Calculated properties

Task: estimate the DFT-HSE06 result for Si_Al (site 5 of 5) in Al5NiTi (space group #160) (1 in 20).
Answer: near-Fermi-level density of states (DOS, window half-width ≈ 0.4 eV) 0.353 states/eV per atom

Q: What does DFT-PBEsol give for CuLa4O7 (space group #12)?
A: The near-Fermi-level density of states (DOS, window half-width ≈ 0.4 eV) is 0.061 states/eV per atom.

Q: What does DFT-PBEsol give for Hf_Mo in NiMo2Ti3 (space group #123) (1 in 8)?
A: The near-Fermi-level density of states (DOS, window half-width ≈ 0.4 eV) is 1.088 states/eV per atom.

Q: What does DFT-PBEsol give for Zn_Ga (site 1 of 2) in GaB2P3 (space group #156) (1 in 8)?
A: The near-Fermi-level density of states (DOS, window half-width ≈ 0.4 eV) is 0.086 states/eV per atom.

Q: What does DFT-HSE06 give for Ge10Si3C3 (space group #156)?
A: The near-Fermi-level density of states (DOS, window half-width ≈ 0.4 eV) is 0.072 states/eV per atom.

Task: estimate the DFT-r2SCAN result for Ru_Fe in ordered Sr0.75Ca0.25FeO3 (space group #123) (1 in 8).
Answer: near-Fermi-level density of states (DOS, window half-width ≈ 0.4 eV) 0.156 states/eV per atom, spin polarization ratio near the Fermi energy 9.74 % and maximum local spin moment 3.630 μB

Task: estimate the SOGGA result for neutral Ni_Al (next to 9 Al and 3 Ni) in Al2CuNi (space group #8) (36-atom cell).
Answer: near-Fermi-level density of states (DOS, window half-width ≈ 0.4 eV) 0.565 states/eV per atom

Task: estimate the DFT-r2SCAN result for Ga_Pt in Ni9Pt2Co (space group #123) (1 in 8).
Answer: near-Fermi-level density of states (DOS, window half-width ≈ 0.4 eV) 1.018 states/eV per atom, spin polarization ratio near the Fermi energy -69.37 %, total spin magnetic moment of the cell 37.07 μB and maximum local spin moment 2.091 μB

Task: estimate the r2SCAN+SOC result for neutral v_Si in AlPdCaSi2 (space group #119) (45-atom cell).
Answer: near-Fermi-level density of states (DOS, window half-width ≈ 0.4 eV) 0.238 states/eV per atom

Task: estimate the DFT-PBEsol result for neutral Au_Zr (13-fold site) in Sn2AuZr6 (space group #157) (27-atom cell).
Answer: near-Fermi-level density of states (DOS, window half-width ≈ 0.4 eV) 0.952 states/eV per atom

Task: estimate the DFT-r2SCAN result for Mo2ZrN3 (space group #193).
Answer: near-Fermi-level density of states (DOS, window half-width ≈ 0.4 eV) 0.454 states/eV per atom

Q: What does DFT (LDA) give for a neutral Ti vacancy (site 1 of 2) in Ti4GaAlN2 (space group P-6m2) (32-atom cell)?
A: The near-Fermi-level density of states (DOS, window half-width ≈ 0.4 eV) is 0.440 states/eV per atom.